Simulation summary

Au-Ag-Zn compound AuAg₄Zn₄ (space group I4/mmm, #139) by LDA (remark: doubtful: it relaxed to a cell whose proportions differ from the given one's by over 8%) => volume 14.6 Å³/atom
SrCu₂SiTe₄ (space group I222, #23) by SCAN (remark: doubtful: it includes the strain energy of another functional's geometry) => energy of formation -0.46 eV/atom
CuAu-ordered copper indium disulfide (space group P4̄m2, #115), +1.6% biaxial strain in the (001) plane by rMS-RPBEl => energy relative to the unstrained cell 1.948 meV/atom, mean in-plane stress, positive in tension 1.127 GPa
tantalum tin telluride Ta₂Sn₃Te₁₀ (space group P3̄m1, #164), +2% biaxial strain in the (0001) plane by HSE06+D3(BJ) => calculated band gap 0.00 eV
Sb₄Te₃ (space group R3̄m, #166) by LDA => volume 30.3 Å³/atom
scandium platinum silicide ScPtSi (space group I4₁md, #109) by MACE-MPA-0 (machine-learned potential) => energy of formation -1.02 eV/atom
L10 NiFe (space group P4/mmm, #123) by LDA => net moment 1.48 μB/atom; vs measured: Fe0.5Ni0.5 (alloy, Fm-3m): saturation moment per atom 1.56 μB (single crystal, 300 K, disordered, volume magnetization)
caustic potash (KOH) (space group R3m, #160) by SevenNet-l3i5 (machine-learned potential) (remark: doubtful: the cell is unstable against strain in DFT) => bulk modulus 17 GPa
Ti3Mo2C2N3 (space group R3m), at 8 GPa by PBEsol => density of states within about 0.2 eV of the Fermi level 0.418 states/eV per atom
carbon diselenide (CSe₂) (space group P4₂/mnm, #136), started as P42/mnm by HSE06 (remark: doubtful: it includes the strain energy of another functional's geometry) => energy of formation 0.73 eV/atom
V₂TiSi₂C₅ (space group P3m1, #156) by MS1 => density of states within about 0.2 eV of the Fermi level 0.347 states/eV per atom
SbN₉ (space group R3̄, #148), at 0.5 GPa by HSE12s => calculated smallest direct gap 3.822 eV, median energy of the optical transitions 6.796 eV
U-Ni-In compound U₂Ni₂In (space group P4/mbm, #127), +1.6% biaxial strain in the (001) plane by LDA => volume 17.8 Å³/atom
gamma-TeO2 (space group P212121) by rVV10 (remark: doubtful: it relaxed to a cell whose proportions differ from the given one's by over 8%) => mean electron mass 0.64 m_e
hafnium niobium molybdenum carbide HfNb₂MoC₄ (space group C2/m, #12) by MS-PBEl => volume 11.2 Å³/atom
Sn3Cl4Br2 (space group P-3m1) by rev-vdW-DF2 => mean electron mass 0.56 m_e
hafnium zirconium titanium silicide Hf₂ZrTiSi₄ (space group Pm, #6), -1.5% uniaxial strain along [100] by r2SCAN => longest distance from Zr to its first shell of neighbours 2.881 Å, mean transverse strain 0.356 %
cesium potassium tin fluoride CsKSnF₆ (space group P312, #149) by TASK => mean electron mass 1.19 m_e
W₆Si₃C₂N (space group P2, #3), +1% biaxial strain in the (001) plane by PBEsol => volume 13.0 Å³/atom
Hg₇STe₆ (space group I4̄m2, #119) by PBEsol+D3 (remark: doubtful: it includes the strain energy of another functional's geometry) => energy of formation -0.06 eV/atom
TaNb2Mo3 (space group I4/mmm) by PET-MAD-S 1.6 (machine-learned potential) => energy of formation -0.14 eV/atom
iron manganese sulfide FeMn₂S₄ (space group C2/m, #12) by PBEsol+DMFT => largest lasting moment of a d shell in the paramagnet 1.200 μB, largest instantaneous moment of a d shell 2.223 μB, mass enhancement of the quasiparticles 2.496
tantalum rhenium silicide Ta₃Re₄Si (space group Pmmm, #47) by HSE06 => density of states within about 0.2 eV of the Fermi level 0.311 states/eV per atom
B₃P₂As (space group Pmm2, #25), at 8 GPa by GW (G₀W₀@PBE) => calculated smallest direct gap 1.756 eV